Crystal & Symmetry & Case & Functional & Remark & Result \\
\hline
tetragonal F$_6$MgNaRb$_2$ & No. 139 & Ba incorporated on the Rb sublattice, on 1 of 6 sublattice sites & r²SCAN & - & DOS near E$_F$ (about ±0.4 eV) 1.316 states/eV per atom \\
Cd3Zn5Se4Te4 & R3m & As substituting for Se (site 4 of 4), 1 in 12 & r²SCAN & - & lattice constant a 4.257 angstrom; c-axis length 85.12 angstrom; mean dopant-site bond length (CN = 4) 2.545 angstrom; relative variation of the volume per atom -0.296 % \\
Ni5Al3 & Cmmm & As substituting for Al (next to 4 Al and 8 Ni), 1 in 12 & HSE06 & doubtful: it includes the strain energy of another functional's geometry & substitution energy E$_{sub}$ 0.96 eV \\
tetragonal S$_4$TeZn$_5$ & No. 82 & - & PBEsol & - & incompressibility 71 GPa \\
orthorhombic pentaniobium trisilicide & No. 69 & - & TM & - & DOS near E$_F$ (about ±0.4 eV) 0.416 states/eV per atom \\
orthorhombic CuS$_2$Y(100) slab & No. 62 & d$_{slab}$ = 6.6 Å & HSE06 & - & electron affinity (EA) 3.00 eV \\
monoclinic CuF$_5$Hg & No. 12 & Cd incorporated on the Cu sublattice, on 1 of 4 sublattice sites & optPBE-vdW & - & net spin magnetization integrated over the cell 1.041 μB; maximum site-projected spin moment 0.445 μB \\
monoclinic Cd$_3$S$_2$Se$_3$Zn$_2$ & No. 8 & - & PBEsol & - & enthalpy of formation -0.62 eV atom⁻¹ \\
monoclinic Ca$_2$Ge$_3$O$_8$ & No. 12 & - & rigid-ion Morse (force field) & - & min. optical phonon freq. at Γ (imag. as negative) 102.2 1/cm \\
orthorhombic Ag$_4$Ca$_3$Sr & No. 25 & Zn incorporated on the Ag sublattice (next to 2 Ag, 6 Ca and 1 Sr), on 1 of 16 sublattice sites & BEEF-vdW & - & DOS near E$_F$ (about ±0.4 eV) 0.583 states/eV per atom \\
KRbSn2SO2 & C2/m & - & r²SCAN & - & effective mass of electrons 0.15 m₀ \\
Al4PAsSb2 & P3m1 & (11-20) surface, 8.3 Å film & HSE06 & - & ionization potential 5.52 eV \\
sudovikovite (platinum diselenide) & - & Fe incorporated on the Pt sublattice, on 1 of 9 sublattice sites & rSCAN & - & DOS near E$_F$ (about ±0.4 eV) 0.220 states/eV per atom; spin polarisation of the electronic states near the Fermi level -24.70 %; net spin magnetization integrated over the cell 1.066 μB; maximum site-projected spin moment 1.286 μB \\
Si3C2Ge & Pmn21 & - & PBEsol & - & atomic volume 12.8 A^3/atom \\
Cd2Zn2SSe3 & P3m1 & Bi substituting for Se (next to 4 Zn), 1 in 12 & DD-r²SCANH & doubtful: a missing or small moment may come from starting with too little spin, or none & net spin magnetization integrated over the cell 0.000 μB; maximum site-projected spin moment 0.000 μB \\
CdAl4As4Se & Cm & - & TM & - & onset energy of strong light absorption (abs. coeff. 10/μm) 2.778 eV; reflectance (589 nm) 30.47 %; RI at 589 nm 3.464; extinction coefficient k at 589 nm 0.018; RI at 193 nm 1.392; extinction coefficient k at 193 nm 2.515 \\